α-GeTe (R3m), (11-20) surface, 12.7 Å film by PBEsol → conduction band minimum below the vacuum level 4.1 eV; vs experimental value: GeTe (R3m): electron affinity 4.2 eV (2e+20 carriers per cm³, from Al-Al2O3-GeTe junction, tunnelling)
Cd4SSe3 (Cm), (010) surface, 8.5 Å film by revPBE+D3(BJ) (remark: doubtful: it includes the strain energy of another functional's geometry) → surface energy γ 0.6 J/m²
ordered Ta2.5Nb0.5B2 (P4/m) by PBE → ρ 13.60 g cm⁻³, mean nearest-neighbour (NN) spacing 2.243 Å, cell parameter a 6.210 Å, lattice constant c 3.297 Å, mean interatomic distance between niobium and its 6 nearest neighbouring atoms 2.626 Å, mean interatomic distance between tantalum and its 6 nearest neighbouring atoms 2.503 Å
diamond cubic Si (Fd-3m), (001) surface, 9.5 Å film, hydrogen-capped by LDA → conduction band minimum below the vacuum level 4.0 eV
Ga3FeO6 (R3) by PBE (remark: doubtful: it includes the strain energy of another functional's geometry) → formation energy -1.6 eV atom⁻¹
Zr2CSn MAX phase (P63/mmc), Si substituting for C, 1 in 8 by PBEsol (remark: doubtful: it includes the strain energy of another functional's geometry) → ΔE_sub 2.2 eV
periclase (MgO), (110) face, 14.9 Å thick layer by rigid-ion Morse (force field) → surface energy γ 2.0 J/m²; vs experimental value: MgO (Fm-3m): mean surface energy 1.04 J/m² (powder, heat of solution)
ordered AlSb0.25As0.75 (P-43m) by LDA → hole conductivity effective mass (directional harmonic mean) 0.176 m₀
Mg3Cd3S3Te2Se (P31m), (10-10) face, 6.5 Å thick layer by PBE → valence band maximum below the vacuum level 5.9 eV
Mn3NiTi2O8 (R-3m) by PBEsol (remark: not the ground state) → ρ 4.862 g cm⁻³, mean nearest-neighbour (NN) spacing 1.926 Å, cell parameter a 6.030 Å, lattice constant c 14.55 Å, mean interatomic distance between nickel and its 6 nearest neighbouring atoms 2.099 Å, mean interatomic distance between manganese and its 6 nearest neighbouring atoms 2.115 Å
CsAg2Cl2I (P2_1/m) by PBE → average electron effective mass 0.42 m₀
SiO2 (I4_1/amd), (100) face, 5.3 Å thick layer by SevenNet-l3i5 (machine-learned potential) → surface energy γ 1.0 J/m²; vs experimental value: SiO2 (phase not stated): mean surface energy 0.307 J/m² (silica)